CsCuMgAl4Ge4S12 (I-4) by r²SCAN+rVV10 -> ΔHf -0.95 eV atom⁻¹
CaAl2SiO6 (C2) by r2SCAN -> ΔHf -3.29 eV atom⁻¹ [observed: CaAl2SiO6 (Ca-Tschermak clinopyroxene, C2/c): formation enthalpy -3306 kJ/mol (298 K)]
VAlB4 (Cmcm) by r2SCAN -> maximum local magnetic moment 0.81 μB, saturation magnetization 0.00 T, magnitude of the spin polarization at the Fermi level 0.00 %, lowest energy among non-FM spin configurations, referenced to FM -47 meV per magnetic atom
ordered In0.5Ga0.5Sb(100) slab (Pna2_1) by r2SCAN -> surface energy 0.42 J m⁻²
jimboite (Mn3(BO3)2) by HSE06 -> maximum local magnetic moment 4.26 μB, saturation magnetization 0.00 T, lowest energy among non-FM spin configurations, referenced to FM -26 meV per magnetic atom
LiSr6La2V3O16 (Cm) by r²SCAN+U -> maximum local magnetic moment 0.75 μB, saturation magnetization 0.00 T, lowest energy among non-FM spin configurations, referenced to FM -8 meV per magnetic atom
CsRaBiTeO6 (P4/nmm) by r2SCAN -> calculated smallest valence-to-conduction band separation at the same k-point 2.37 eV
Sc3Ir (Cmcm) by r2SCAN -> theoretical density 6.37 g/cm^3, ΔE vs. competing phases 73 meV atom⁻¹, E_coh 5.42 eV atom⁻¹, N(EF) 0.96 per eV per atom
CaHgSn (P6_3mc) by r2SCAN -> average volume per atom 26.3 Å3/atom
Hg14CdTe15 (Pm) by r²SCAN+rVV10 -> average volume per atom 38.7 Å3/atom
MgHf3Zn2Al18 (Pmmm), (001) surface, slab: large by r2SCAN -> r2SCAN-calculated hydrogen adsorption energy ΔE_H -0.03 eV, r2SCAN-calculated nitrogen adsorption energy ΔE_N -1.28 eV, E_ads(H) − E_ads(N) (r2SCAN) 1.24 eV
ordered In0.25Al0.75N (Pmn2_1) by HSEsol -> average volume per atom 11.3 Å3/atom